{"compound": "a-InGaZnO₄", "system": "O atom (bonded to 2 In, 1 Ga and 1 Zn; 2.85 Å from the defect) at an O vacancy holding two H (charge 0; as two H on metals; the missing O was bonded to 2 In and 1 Zn; nearest metals In at 2.0 Å, In at 2.4 Å, Zn at 3.2 Å, Ga at 3.3 Å and Ga at 3.6 Å)", "method": "LAK on r2SCAN geometries", "remark": "such values missed their lab check; a learned potential made the glass", "oxygen-17 quadrupolar coupling C_Q [MHz]": -2.23}